Computed values

Formula & Case & Functional & Remark & Result \\
\hline
gaseous Te(vinyl)Cl & name: chloro(vinyl)tellurium & ωB97X-D3(BJ) & - & charge on the Te atom from Hirshfeld population analysis (HPA) 0.21 e; Hirshfeld charge on the vinyl group -0.08 e; charge on the Cl atom from Hirshfeld population analysis (HPA) -0.13 e \\
gaseous TeEt2⁻ & doublet, in loosely held pieces, anion of: diethyltellurium & ωB97X-D3(BJ) & the ion is at best metastable & charge on the Te atom from Hirshfeld population analysis (HPA) -0.65 e; Te Hirshfeld spin population 0.00 \\
gaseous Te(SiH3)⁺ & triplet, cation of: (silyl)tellurium & ωB97X-D3(BJ) & - & charge on the Te atom from Hirshfeld population analysis (HPA) 0.65 e; silyl group charge (Hirshfeld) 0.35 e; Te Hirshfeld spin population 1.88; spin population on the SiH3 fragment from Hirshfeld analysis 0.12 \\
gaseous TeO2⁺ & doublet, cation of: tellurium dioxide & ωB97X-D3(BJ) & - & charge on the Te atom from Hirshfeld population analysis (HPA) 1.18 e; minimum Hirshfeld charge on a single O atom -0.17 e; maximum O partial atomic charge (Hirshfeld) 0.00 e; Te Hirshfeld spin population 0.05; minimum Hirshfeld spin population on any O atom -0.01; highest O Hirshfeld spin population 0.96 \\